1. thermal ALD of MoSi2 on Mo/Si-terminated tetragonal MoSi2(110) from MoCl5, then SiH4, then H2, doses: 10 Pa for 2 s then 100 Pa for 10 s then 100 Pa for 10 s, with 5 s purges: a mean-field microkinetic model on optB88-vdW//rev-vdW-DF2 (worse than guessing on published processes) (remark: this model missed its lab check; some by-products' volatility is assumed; no growth of MoSi2; that may be false, as this functional puts deposition too far uphill; the amount may depend on the film's assumed reach) net Mo growth per cycle (100 °C) 0.00 atoms/nm², net Si growth per cycle (100 °C) 0.00 atoms/nm², net Mo growth per cycle (200 °C) 0.027 atoms/nm², net Si growth per cycle (200 °C) 0.054 atoms/nm²
2. monoclinic HfO2 (P21/c, monoclinic), complex formed by Sc on the Hf site and Sc on the Hf site (Sc_Hf–Sc_Hf), charge -1, spin 1/2, about C1 symmetry, nucleus: O with 2 Sc at 2.14 to 2.17 Å and 1 Hf at 2.21 Å, with the most spin: PBEsol on HSE06 geometries (remark: this charge is never the stable one) isotropic ¹⁷O hyperfine coupling a -19.7 MHz, axial ¹⁷O hyperfine coupling b (A∥ = a + 2b) -81.8 MHz, quadrupole coupling eQVzz/h of ¹⁷O -9.22 MHz, net spin on the atom (in its Voronoi cell) 0.568 electrons
3. (111)-oriented aluminum with 7.3 × 10¹⁴ fluorine atoms/cm² added to its bare surface, recoil ejection of F from the surface, kick along the outward normal to the F atom, which has 1 F-Al bond to the surface and is outermost, 0.83 nm² cell at 0 K: r2SCAN length of its F-Al bond to the surface (before the kick) 1.63 Å, Bader charge of the kicked F (before the kick) -0.83 e, mean Bader charge of the Al bonded to it (before the kick) 2.52 e
4. TaN (P-62m, hexagonal), Ga in solid solution, rich limits set by the pure elements or spontaneous vacancies, ignoring other compounds: optB86b-vdW on r2SCAN geometries (remark: the same calculation in r2SCAN missed its lab check; may not be converged with the cell's size; this route is in doubt) equilibrium activation energy of diffusion by Ta vacancies, from its most stable site (Ta-rich) 7.36 eV, equilibrium activation energy of diffusion by Ta vacancies, from its most stable site (N-rich) 4.68 eV
5. a Si dangling bond (backed by three N) with added S near the interface of Si3N4 on the polar faces of GaN, 1.0 Å into the amorphous Si3N4 from interface 2, the N face, (000-1), of GaN against Si3N4: r2SCAN (remark: one site in one model; shallow levels aren't counted; a lower structure may be missing; the passivant also bonds to other atoms; its rebonding leaves an atom further out short of a bond) stable charge with the Fermi level at the VBM of GaN 1 e, stable charge with the Fermi level at the CBM of GaN -1 e
6. SnS-structured monolayer SiGeSeTe with Si and Se uppermost and Ge and Te lowermost, in a form with the polar displacement turned along the zigzag axis, on the polar form's lattice: r2SCAN+rVV10 (remark: not checked against measurements; the gap closes away from the polar form, so it's sensitive to the k-mesh) energy relative to the polar form 533.27 meV per 4-atom cell
7. RuSi (Pm-3m, cubic), Be diffusion by exchange with a vacancy, on Ru's site, paired with a vacancy of Ru: r2SCAN (remark: not checked against measurements) solute-vacancy binding energy (positive if they attract) 0.11 eV
8. gas-phase ligand exchange between Ta(N(CH3)2)5 and Si2H6 yielding TaH(N(CH3)2)4 and CH3N(CH3)SiH2SiH3: PW6B95-D3(BJ)//ωB97X-D3(BJ) (remark: not checked against measurements) reaction enthalpy at 298 K 30.6 kJ/mol
9. bare anatase TiO2(101), top Ti atom (originally bonded to 5 O) carrying 1 tfac (the surface has 1 H on its O atoms; tfac = trifluoroacetylacetonate), 1.55 nm² cell: r2SCAN+rVV10 Bader charge of the Ti atom 2.35 e, total Bader charge of the ligands -0.67 e, outward displacement of the Ti atom 0.07 Å, length of the Ti atom's shortest bond to the surface 1.86 Å, number of the Ti atom's remaining bonds to the surface 4
10. amorphous In-Ga-Zn oxide (In:Ga:Zn = 5:1:6), Zn atom (bonded to 4 O; 3.59 Å from the defect) at an O vacancy holding one H (charge +1; as H on metal; the missing O was bonded to 2 In and 2 Zn; nearest metals Zn at 1.7 Å, In at 2.0 Å, In at 2.6 Å, Zn at 2.8 Å and Zn at 3.0 Å): r2SCAN (remark: such values missed their lab check; a learned potential made the glass) quadrupole coupling C_Q of ⁶⁷Zn 17.1 MHz, field-gradient asymmetry η 0.82
11. I-adsorbed Ru(10-10) (θ = 1.1 I/nm², initially adsorbate-free surface), 0.92 nm² cell: r2SCAN+rVV10 (remark: r2SCAN+rVV10's magnetism here may be an artefact) number of broken back bonds in the cell 0
12. bare, unpassivated (110) GaAs, O atom (bonded to C, and to Ga of the surface) of intact adsorbed hexafluoroacetylacetone (enol), coverage 0.74 per nm²: PBEsol ΔSCF on r2SCAN+rVV10 geometries (remark: not checked against measurements) core-level O 1s binding-energy shift (relative to O bonded to C in gaseous Hhfac) -2.73 eV